| crystal | space group | system | method | average volume per atom [Å3/atom] |
|---|---|---|---|---|
| As3SScY3 | #38 | - | PET-OMAD-S (machine-learned potential) | 22.0 |
| ordered Ga0.5Al0.5N | #59 | -1% (100) biaxial strain | DFT-r2SCAN | 8.7 |